DFT results

We ran r²SCAN on tetragonal In2 Pt9 Zn1 (space group P4/mmm, no. 123) and found that its density of states at the Fermi level with spin-orbit coupling is 0.77 per eV per atom.

We ran r²SCAN on cubic Bi1 Ca1 Pt4 (space group F-43m, no. 216) and found that its density of states at the Fermi level with spin-orbit coupling is 0.57 per eV per atom.

We ran r²SCAN on tetragonal Au1 In4 Zr5 (space group P4/mmm, no. 123) and found that its density of states at the Fermi level with spin-orbit coupling is 0.56 per eV per atom.

When orthorhombic Cu1 Pa1 Se3 (space group Cmcm, no. 63) is calculated with r²SCAN, the density of states at the Fermi level with spin-orbit coupling is 0.11 per eV per atom.

When monoclinic Ga2 Ir1 La1 (space group P21/m, no. 11) is calculated with r²SCAN, the density of states at the Fermi level with spin-orbit coupling is 0.53 per eV per atom.

When trigonal Cl9 Cs3 Cu2 Hg1 (space group P-3m1, no. 164) is calculated with r²SCAN+U+rVV10, the density of states at the Fermi level with spin-orbit coupling is 0.23 per eV per atom.

When tetragonal Fe1 Ga2 Ir4 Mn1 (space group P4/mmm, no. 123) is calculated with r²SCAN, the density of states at the Fermi level with spin-orbit coupling is 0.22 per eV per atom.

We ran r²SCAN on cubic Ir1 Mg1 Ru1 Zr1 (space group F-43m, no. 216) and found that its density of states at the Fermi level with spin-orbit coupling is 0.61 per eV per atom and its atomization energy per atom with SOC is 5.55 eV per atom.